Simulation summary

Formula	Space group	Functional	Arithmetic mean of the Voigt and Reuss shear moduli [GPa]	Young's modulus (Voigt–Reuss–Hill average) [GPa]	ν (Hill average)	Polycrystalline longitudinal sound velocity [km/s]	Shear sound speed (polycrystalline) [km/s]	Elastic Debye temperature θ<sub>D</sub> [K]
Cu<sub>6</sub>HfMg<sub>3</sub>Ti<sub>2</sub>	Cmmm, orthorhombic	MACE-MPA-0 (machine-learned potential)	36.98	96.63	0.307	4.511	2.382	318.2